ωB97M-V//ωB97X-D3(BJ) gives the gas-phase reaction CoH(CO)₃⁻ → CoH(CO)₂⁻ + CO (remark: not checked against measurements; unsure, as CCSD(T) disagrees; the double hybrid and the other functionals disagree) a dissociation energy D_0 of 1.51 eV.
r2SCAN-D4//PBE0-D3(BJ) predicts that the gas-phase reaction Ge(OEt)2 → Ge(OH)(OEt) + C2H4 (remark: not checked against measurements) has a reaction enthalpy ΔH_r at T = 298 K of 61.7 kJ/mol.
HSE06 on r2SCAN geometries (VASP) predicts that B substituting for In at an intrinsic stacking fault (ISF) on (111) in InAs (F4̄3m, cubic) (charge state 0) (remark: not checked against measurements) has a segregation energy at the site closest to the fault plane (negative = bound) of 0.027 eV and a ΔE_seg (most favorable site near the fault, negative = segregation favored) of -0.018 eV.
a collision-limit estimate on CCSD(T)//PBE0-D3(BJ) gives the gas-phase reaction AlH2(NEt2) → AlH2 + NEt2 (remark: not checked against measurements) a common logarithm of an upper bound on the high-pressure-limit rate constant in s⁻¹ at 200 °C of -24.8, a common logarithm of an upper bound on the high-pressure-limit rate constant in s⁻¹ at 300 °C of -17.2 and a common logarithm of an upper bound on the high-pressure-limit rate constant in s⁻¹ at 400 °C of -11.9.